DFT results

| Formula | Symmetry | Case | experiment | Functional | Result |
|---|---|---|---|---|---|
| Ge3N4 | #220 | - | Ge3N4 (rhombohedral, R-3): density = 5.25 g/cm³ (pycnometry) | DFT (LDA) | lattice constant a 6.785 Å; density 5.825 g/cm³; mean distance to the nearest neighbour 1.843 Å; shortest distance from Ge to another atom 1.843 Å |
| KLaHfTiO6 | F-43m | at 9 GPa | - | DFT (r2SCAN) | lattice constant a 7.883 Å; density 6.784 g/cm³; mean distance to the nearest neighbour 2.105 Å; shortest distance from Ti to its first shell of neighbours 1.922 Å; longest distance from Ti to its first shell of neighbours 1.922 Å; change in volume -4.211 % |
| MoVS4 | #164 | -0.5% axial strain in the [1-100] direction | - | PBE+D3(BJ) | lattice constant a 3.132 Å; lattice constant c 23.65 Å; density 4.532 g/cm³; mean distance to the nearest neighbour 2.365 Å; shortest distance from V to its first shell of neighbours 2.335 Å; longest distance from V to its first shell of neighbours 2.343 Å |
| Dy5Ni2Cd4 | Pbam | - | - | DFT (PBE) | lattice constant a 7.882 Å; lattice constant b 18.05 Å; lattice constant c 3.581 Å |
| tetragonal Mn2Sb | #129 | +1.5% axial strain in the [001] direction | unstrained Mn2Sb (C38 type, P4/nmm): a = 4.09, c = 6.57 Å; unstrained Mn2Sb (P4/nmm): density = 7 g/cm³ | DFT (PBE) | lattice constant a 3.890 Å; lattice constant c 6.560 Å; density 7.749 g/cm³; mean distance to the nearest neighbour 2.683 Å; shortest distance from Sb to its first shell of neighbours 2.756 Å; longest distance from Sb to its first shell of neighbours 2.798 Å |
| FeCo2Ni3 | #10 | (001) plane strained biaxially by +0.5% | - | DFT (LDA) | lattice constant a 4.273 Å; lattice constant b 2.421 Å; lattice constant c 5.936 Å; density 9.463 g/cm³; mean distance to the nearest neighbour 2.401 Å; shortest distance from Co to its first shell of neighbours 2.401 Å |
| ordered HgSe0.5Te0.5 | #166 | - | - | DFT (PBE) | lattice constant a 4.216 Å; lattice constant c 20.80 Å; density 9.457 g/cm³; mean distance to the nearest neighbour 2.961 Å |
| ordered TiSi0.5Ge0.5 | #47 | at 5 gigapascals | - | DFT (PBEsol) | lattice constant a 3.596 Å; lattice constant b 3.745 Å; lattice constant c 4.255 Å; density 5.693 g/cm³; mean distance to the nearest neighbour 2.596 Å; shortest distance from Ti to its first shell of neighbours 2.596 Å |
| LiBaBi | P-62m | -1% uniaxial strain along [0001] | - | DFT (PBE) | lattice constant a 8.418 Å; lattice constant c 5.026 Å; density 5.706 g/cm³; mean distance to the nearest neighbour 3.336 Å; shortest distance from Bi to its first shell of neighbours 3.202 Å; longest distance from Bi to its first shell of neighbours 3.558 Å |
| TiVO4 | #65 | (010) plane strained biaxially by -0.5% | - | DFT (PBEsol) | lattice constant a 6.408 Å; lattice constant b 6.512 Å; lattice constant c 2.860 Å; density 4.530 g/cm³; mean distance to the nearest neighbour 1.914 Å; shortest distance from Ti to its first shell of neighbours 1.921 Å |
| WAg | #51 | - | - | DFT (r2SCAN) | lattice constant a 4.605 Å; lattice constant b 2.720 Å; lattice constant c 5.232 Å; density 14.79 g/cm³; mean distance to the nearest neighbour 2.690 Å |
| InI3 | - | sheet | - | DFT (PBE) | lattice constant a 7.456 Å; mean distance to the nearest neighbour 2.962 Å; height between the outermost atoms 3.439 Å |